- ThSe, (110) film, ca. 10 Å thick, outermost thorium exchanged for hafnium: DFT (r2SCAN) work function 3.2 eV
- ZrBr2I2 (No. 15): r²SCAN+D3(BJ) (remark: doubtful) effective mass of electrons 2.36 m_e
- Hf3Si2 (No. 127), nickel replacing silicon (Ni_Si), site fraction 1/12: DFT (r2SCAN) energy of substitution 1.6 eV
- (11-20)-oriented MgZn4S4Te surface (No. 160), 7.9 Å slab: DFT (r2SCAN) ionization potential (IP) 5.7 eV
- Co3Pt2Pd2Ni (No. 115), aluminum replacing cobalt (Al_Co) (site 3 of 3), site fraction 1/12: r²SCAN+rVV10 DOS within ~0.4 eV of E_F 0.832 states/eV per atom, DOS spin polarization near E_F -64.26 %, net spin magnetization integrated over the cell 31.62 μB, maximum spin magnetic moment on a single atom 2.227 μB
- tetradymite-type Sb2SeTe2, germanium replacing antimony (Ge_Sb), site fraction 1/14: r²SCAN+D3(BJ) unit-cell edge length a 4.169 Å, lattice constant c 30.60 Å, doped-site bond distance d_avg, averaged over the 6 nearest neighbours 2.971 Å, relative change in mean atomic volume -1.216 %
- (010)-oriented ScAuSnS2Se surface (No. 63), 14.0 Å slab: hybrid DFT (HSE06) surface energy per unit area 0.2 J m⁻²
- BaSrGa4O8 (No. 162), neutral interstitial copper (Cu_i), 42-atom cell, chemical potentials of the pure elements: PBEsol+D3 (remark: doubtful: it includes the strain energy of another functional's geometry) E_f 3.3 eV
- Mo2WAl3O12 (No. 12): CHGNet 0.3.0 (machine-learned potential) (remark: doubtful: the cells may differ in a second way, such as a distortion that only some of them made, so their differences needn't come from the stated change) mixing enthalpy with respect to Cmmm WAlO4 and Cmmm MoAlO4 -14.46 meV/atom
- Ta3Nb4N7 (No. 38), oxygen replacing nitrogen (O_N) (site 1 of 7), 14.3% O doping: DFT (r2SCAN) DOS within ~0.4 eV of E_F 0.190 states/eV per atom
- Li2TaNbO6 (No. 25), neutral niobium on the tantalum site (Nb_Ta), 40-atom cell, chemical potentials of the pure elements: rSCAN (remark: doubtful: it includes the strain energy of another functional's geometry) E_f 1.3 eV
- LaTlInBiSe4 (No. 10): DFT (LDA) (remark: doubtful: it includes the strain energy of another functional's geometry) E_f -0.8 eV atom⁻¹
- ZrFe5Ga7 (No. 5), neutral gallium vacancy defect (Vac_Ga) (next to 6 Fe, 7 Ga and 1 Zr), 26-atom simulation cell: PBEsol+DMFT largest paramagnetic-state d-shell local moment at long times 1.694 μB, maximum instantaneous local moment of a d shell 2.279 μB
- Sc2In3N5 (R3m): hybrid DFT (HSE06) E_f -0.7 eV atom⁻¹
- CuCo6Pd (Amm2): DFT (PBEsol) net magnetic moment μ 1.3 μ_B/atom
- (100)-oriented Ni2Si surface (No. 129), 15.3 Å slab: DFT (LDA) work function 5.0 eV; vs observed: Ni2Si (Pnma): work function = 4.9 eV
- SnGe6Si9 (Pm), P substituting for Si (site 1 of 9), 1 in 18: r²SCAN+SOC calculated gap between the highest occupied and lowest unoccupied levels 0.000 eV
- La2PdCu3 (Fmmm), neutral Pd vacancy, 36-atom cell, from the pure elements: DFT (PBEsol) E_f 1.9 eV
- (110)-oriented Nb2Rh3Zn surface (No. 123), 4.1 Å slab: DFT (PBEsol) calculated band gap 0.0 eV
- AsSeCl, neutral chlorine vacancy defect (Vac_Cl) in a sheet, 36-atom cell, chemical potentials of the pure elements: DFT (PBEsol) E_f 2.0 eV
- LaBiTe (No. 62): MS1 effective mass of electrons 0.42 m_e
- YBiO2I2 (No. 99), sheet, 3 monolayers: HSE06+D3 (remark: doubtful) ionization potential (IP) 6.8 eV
- SrHfO3 (Cmcm), Er substituting for Sr (8-fold site), 1 in 8: DFT (r2SCAN) (remark: doubtful) net spin magnetization integrated over the cell 2.444 μB, maximum spin magnetic moment on a single atom 2.434 μB
- (110)-oriented Cu3AsTe4 surface (No. 31), 10.9 Å slab: r²SCAN+SOC DOS within ~0.2 eV of E_F 0.519 states/eV per atom